How well do first-principles methods describe NaVSe2 (R-3m)?

### Lattice constant a
| source | value | notes |
|---|---|---|
| PBEsol | 3.708 Å | calculated |
| PBE | 3.774 Å | calculated |
| lab | 3.735 Å | - |
| lab | 3.721 Å | type II, rhombohedral, hexagonal axes, T at or above 50 K transition, X-ray diffraction |

### Density
| source | value | notes |
|---|---|---|
| r2SCAN+rVV10 | 4.67 g/cm³ | calculated |
| PBEsol | 4.754 g/cm³ | calculated |
| r2SCAN | 4.58 g/cm³ | calculated |
| PBE | 4.538 g/cm³ | calculated |
| lab | 4.63 g/cm³ | type II, NaCrS2 type, 300 K, X-ray density, X-ray diffraction |

### Lattice constant c
| source | value | notes |
|---|---|---|
| PBE | 20.64 Å | calculated |
| PBEsol | 20.41 Å | calculated |
| lab | 20.639 Å | type II, NaCrS2 type, 300 K, X-ray diffraction |